Compound; Space group; System; Theory; Remark; Result
clean InAs(110); -; "reaction AsH3(g) → AsH2* + H* (dissociative adsorption; AsH2 goes to the In atom and H to the As atom) at two bonded surface atoms (bare In and bare As), 1.57 nm² cell"; RPBE//r²SCAN+rVV10; not checked against measurements; "adsorption energy before reaction (negative if bound) -0.03 eV; energy of the product relative to the separated reactants -0.14 eV"
zinc-blende indium phosphide; -; B at the In position complexed with a H interstitial, charge 0, spin 1/2, about C3v symmetry, nucleus: P with 1 H at 1.94 Å and 3 In at 2.54 Å, with the most spin; PBEsol on HSE06 geometries; this charge is never the stable one; N↑ − N↓ in the atom's Voronoi cell 0.452 electrons
4H-silicon carbide; P6₃mc, no. 186; O at the C position complexed with Ti at the Si position, 4H polytype, charge -1, spin 1/2, on the hexagonal site of C and the quasi-cubic site of Si, about Cs symmetry, nucleus: Si with 4 C at 1.85 to 1.89 Å, 2.93 Å from the atom with the most spin, mean of 2 alike; HSE06; -; "N↑ − N↓ in the atom's Voronoi cell 0.013 electrons; atomic s spin population ρs (PAW sphere) 0.002 electrons; Nd↑ − Nd↓ in the atom's PAW sphere 0.004 electrons"
zinc-blende gallium phosphide; -; N at the P position complexed with a H interstitial, charge +1, C3v symmetry, local vibrational mode: the highest of 4, mainly a stretch of N-H; HSE06 at r²SCAN's lattice; -; harmonic wavenumber for a supercell of 64 lattice sites with single-k-point sampling 3424 cm⁻¹
2H-molybdenum disulfide; -; Ti at the Mo position, μ_tot(q = 0) = 0 μB, μ_tot(q = -1) = 1 μB; DD-r²SCAN; such values missed their lab check; "lattice relaxation energy in charge state 0, starting from the relaxed structure of charge state -1 0.01 eV; Huang-Rhys parameter for charge state 0, from the relaxed geometry of charge state -1 0.24; effective vibrational quantum ħΩ at charge 0 along the generalized coordinate Q between charge states 0 and -1 29 meV; lattice relaxation energy in charge state -1, starting from the relaxed structure of charge state 0 0.01 eV; Huang-Rhys parameter for charge state -1, from the relaxed geometry of charge state 0 0.23; effective vibrational quantum ħΩ at charge -1 along the generalized coordinate Q between charge states 0 and -1 29 meV"
monoclinic HfO2; P21/c; Nb on Hf's site next to Sr on Hf's site, charge 0, spin 1/2, about C1 symmetry, nucleus: Nb with 7 O at 1.83 to 2.27 Å, part of the defect, 3.87 Å from the atom with the most spin; PBEsol on HSE06 geometries; this charge is never the stable one; N↑ − N↓ in the atom's Voronoi cell 0.000 electrons
cubic scandium oxide; -; O vacancy, μ_tot(q = +1) = 1 μB, μ_tot(q = 0) = 0 μB; r²SCAN + one-dimensional multiphonon theory with HSE06 coupling; "other routes probably dominate; such values missed their lab check badly, and real capture can be far faster"; direct nonradiative multiphonon electron capture cross section at room temperature, initial charge state +1 1.1e-14 cm²
monoclinic Al7 B1 N8; Cm, no. 8; Pt at the B position, alloy with ordered site occupancies; r2SCAN; the spin is unsure; "unpaired-electron count n_unp at a net charge of +3 0.0; unpaired-electron count n_unp at a net charge of +2 1; unpaired-electron count n_unp at a net charge of +1 2; unpaired-electron count n_unp at a net charge of -2 1; unpaired-electron count n_unp at a net charge of -3 0.0; local magnetic moment on the Pt atom in charge state +2, within its PAW sphere 0.41 Bohr magnetons"
In-Ga-Zn oxide (amorphous, 3:2:1 metal atomic ratio); -; "O atom (bonded to 1 In, 1 Ga and 1 Zn; to 2 In and 1 Ga without the defect; 3.66 Å from the defect) at interstitial H (charge -1; as a hydroxyl; nearest metals Ga at 2.3 Å, Ga at 2.6 Å, Zn at 2.6 Å, Ga at 2.7 Å and In at 2.9 Å)"; LAK on r²SCAN geometries; "such values missed their lab check; a learned potential made the glass; it may ionize in a larger cell; metals trap two of the electrons, and in HSE06 such forms are almost never as stable as charge +1"; ¹⁷O C_Q 3.74 MHz
Rh(hfac)(CO)₂* → Rh(CF₃C(O)CC(CF₃)O)(CO)₂* + H* step on a rhodium(111) surface precovered with 23.5 boron atoms per nm²; -; 1.57 nm² cell, hfac: hexafluoroacetylacetonate; harmonic transition-state theory on optB88-vdW//rev-vdW-DF2; "the same calculation in rev-vdW-DF2 missed its lab check on clean surfaces' barriers; the surface itself rearranges; the layer has a lower arrangement that the search missed; the barrier may be too high, as the path starts above the reactants' lowest state; the layer rearranges into a higher form than its reference, and a lower one may exist; the search may have missed a lower arrangement of the layer; only an estimate, as no saddle converged; may be too fast, as any rise to the separated fragments isn't counted"; "log10 of the forward rate constant in s⁻¹ at 200 °C -5.3; log10 of the forward rate constant in s⁻¹ at 300 °C -1.9; log10 of the forward rate constant in s⁻¹ at 400 °C 0.6"
c-indium oxide; -; Si at the In position complexed with an O interstitial, charge -1, C1 symmetry, local vibrational mode: the 4th highest of 6 found about its light atoms, mainly a stretch of O-Si; r2SCAN; further local modes may be missing; "fraction of the mode's kinetic energy on one O atom 1.66 Å from the defect Si atom 0.56; fraction of the mode's kinetic energy on one O atom 1.64 Å from the defect Si atom 0.17; kinetic energy distribution (KED) fraction for the Si atom in the defect 0.15; fraction of the mode's kinetic energy on one O atom 1.65 Å from the defect Si atom 0.07"
amorphous In-Ga oxide (In:Ga = 2:1); -; "O atom (bonded to 3 In and 1 Ga; 2.35 Å from the defect) at an O vacancy holding two H (charge +2; as one H on metal and a hydroxyl; the missing O was bonded to 1 In and 2 Ga; nearest metals Ga at 2.0 Å, Ga at 2.1 Å, In at 2.4 Å, In at 3.0 Å and Ga at 3.7 Å)"; HSE06 on r²SCAN geometries; "such values missed their lab check; a learned potential made the glass"; ¹⁷O C_Q 3.63 MHz
cubic Y2O3; Ia-3; Ca on Y's site next to F on O's site, charge +1, spin 1/2, on the Y site with 6 O at a mean 2.28 Å, about C1 symmetry, nucleus: O with 4 Y at 2.24 to 2.34 Å, 2.84 Å from the atom with the most spin; DD-PBE0 on HSE06 geometries; the sign means little, as η is near 1; ¹⁷O CQ -0.95 MHz
hydroxyl-covered α-Al₂O₃(0001) bearing 5.1 bridging and 5.1 terminal OH per nm²; -; "Si atom (in C3H9Si; bonded to 3 C, and to O of the surface) of reacted SiMe3Cl (split into C3H9Si (on O) and Cl (on Al)), coverage 0.73 × 10¹⁴ cm⁻²"; PBEsol ΔSCF on r²SCAN+rVV10 geometries; "not checked against measurements; other products may be lower"; Si 2p3/2 core-level shift with respect to Si bound to 3 C and Cl in gaseous trimethylchlorosilane 0.39 eV
orthorhombic palladium monosilicide; Pnma, no. 62; isolated 1.84 nm thick (001) slab, 24 atomic layers thick, Si surface and Pd subsurface layers on each side, 0.73 Å apart before relaxation; PBEsol + non-self-consistent spin-orbit coupling on rescaled r²SCAN geometries; -; electronic density of states at the Fermi energy, N(EF) 0.327 states/(eV atom)
six-coordinate site of α-AlF₃(011̄2); -; reaction Al* + F* + Hacnac(g) → Al(acnac)* + HF(g) (acnac = 4-iminopent-2-en-2-olate) at a top Al atom (originally bonded to 6 F), lateral cell area of 1.92 nm²; r²SCAN+rVV10; not checked against measurements; energy change on ligand uptake -1.03 eV
bare Al(111); -; "band of the C-C stretch of CH bonded to two C and Ru (the lower in wavenumber of 2 such; one mode per cell) at the reacting site after the step RuCp2 → Ru(C5H5)* + C5H5*, 1.1 nm² cell"; r²SCAN+rVV10; "not checked against measurements; the product may have lower forms"; integrated IR absorption intensity per cell, polarised along the surface normal 2.9 km/mol
In-Ga-Zn oxide (amorphous, 1:1:4 metal atomic ratio); -; "O atom (bonded to 2 Ga and 1 Zn; 2.88 Å from the defect) at an O vacancy (charge 0; the missing O was bonded to 1 Ga and 2 Zn; nearest metals Ga at 1.5 Å, Zn at 1.7 Å, Zn at 2.2 Å, Zn at 3.1 Å and Zn at 3.2 Å)"; LAK on r²SCAN geometries; "such values missed their lab check; a learned potential made the glass"; ¹⁷O C_Q 4.39 MHz
gaseous SiCl3(hfac)⁺; -; doublet, cation of: trichloro(hexafluoroacetylacetonato)silane; ωB97X-D3(BJ); -; "minimum center–ligand bond length r(Si–Cl) 1.990 Å; longest centre–ligand distance r_max(Si–Cl) 2.260 Å; minimum center–ligand bond length r(Si–O) 1.693 Å; longest centre–ligand distance r_max(Si–O) 1.764 Å; Cl-Si-Cl bond angle (min.) 72 deg; widest Cl–Si–Cl angle 121 deg"
wurtzite gallium nitride; -; Al at the Ga position complexed with Li at the Ga position, charge -1, spin 1/2, about C1 symmetry, nucleus: Al with 4 N at 1.83 to 1.92 Å, part of the defect, 3.87 Å from the atom with the most spin; r²SCAN on HSE06 geometries; the isotropic part lacks core polarization; "a_iso(²⁷Al) -1.80 MHz; ²⁷Al dipolar hyperfine coupling b (A∥ = a_iso + 2b) 0.28 MHz"
clean Mo(110); -; "band of the twist of CH2 bonded to C and three Mo (mixed with the antisymmetric deformation of CH3 bonded to C; rock of CH3 bonded to C; one mode per cell) at the reacting site before the step Et* → CH2=CH2* + H* (earlier: Et is adsorbed alone), lateral cell size 1.1 nm²"; r²SCAN+rVV10; not checked against measurements; integrated IR absorption intensity per cell, polarised along the surface normal 0.0 km/mol
wet-etch step in which OH⁻(aq) cleaves the Si-Si bond of SiH₃-SiH₃ (cluster model of Si); -; +1 explicit H2O, [etchant] = 1 M, associative route; B3LYP-D4/C-PCM; "this method missed its lab check; with so few waters the barrier may be far off"; Gibbs free energy rise ΔG (25 °C, between the two barrier-defining points of ωB97M-V) 41.6 kJ/mol
orthorhombic titanium disilicide; Fddd, no. 70; isolated 0.87 nm thick (111) slab, cell setting a shortest and c longest, 14 layers thick, Si termination top and bottom with the cut 0.28 Å above the next Si layer, ordered adsorbed Cl at 4.4 nm⁻² on the top side only, 300 K, current flowing along [11̄0]; RPBE on rescaled r²SCAN geometries; not checked against measurements; "ballistic Landauer conductance per width 4.34 G₀/nm; specific ballistic conductance Gb/A 0.384 ×10¹⁵ S/m²; ballistic G/A as a fraction of the bulk value 0.626; bulk-normalized conductivity (CRTA, same τ as bulk) 0.334"
the N-terminated rock-salt TaN(111) / CsCl-type NiAl(110) junction; -; listed from the bottom up, matched at 11:8 surface cells, strained by up to 1.8%, each crystal's close-packed rows turned from the last one's by 8°; RPBE; "the same calculation in r2SCAN missed its lab check; an idealized interface; a layer is distorted or partly rebuilt; counted to the lower form of the bare face"; work of adhesion between TaN (bottom) and NiAl (top) 0.95 J m-2